Sc2HfN3 [I4/mmm], (0 0 1) surface; r2SCAN (remark: on (001), N next to Sc, H to N and Sc); barrier to splitting adsorbed NH3 in r2SCAN 0.64 eV; transition-state energy for splitting NH3 in r2SCAN -0.017 eV
HfTi2N [C2/m], (0 0 1) surface; the study of adsorption in HSE06+D4 (starting from r²SCAN's structures); adsorption energy of H by HSE06+D4 -1.67 eV; adsorption energy of N by HSE06+D4 -3.51 eV; adsorption energy of H less that of N by HSE06+D4 1.836 eV
In2SiTe [I-42d]; HSE06; calculated band gap 1.02 eV
MgHg3Cd8S12 [P1]; HSEsol; volume 24.5 Å³ per atom
Zn2AlO2N [Cmc21]; G0W0 with the Wannier-Mott model (from r²SCAN) (remark: with the binding by the Wannier-Mott model); calculated optical gap by G0W0 and the Bethe-Salpeter equation 3.67 eV; energy of the lowest direct exciton by G0W0 and the Bethe-Salpeter equation 3.67 eV
TlNdSe2 [R-3m]; HSE06; energy of the cheapest swap of two unlike atoms 2.12 eV
Ba2Ru3O10 [C2/m]; r2SCAN; density 5.71 g/cm³; energy above competing phases 60 meV/atom; cohesive energy 5.09 eV/atom
Al2CS [R-3m]; DD-r²SCANH; calculated band gap 4.02 eV